Calculated properties

When Mg13Sn3B7 (P-3, No. 147) is calculated with DFT-r2SCAN, the mean atomic volume is 17.0 Å³/atom.

When Ba2Fe3O7 (R3m, No. 160) is calculated with DFT-HSE06, the mean atomic volume is 18.8 Å³/atom.

When NiAl3Ge3 (P-3m1, No. 164) is calculated with DFT-r2SCAN, the mean atomic volume is 19.1 Å³/atom.

When TiTaBO6 (P-42_1m, No. 113) is calculated with DFT-r2SCAN, the mean atomic volume is 9.1 Å³/atom.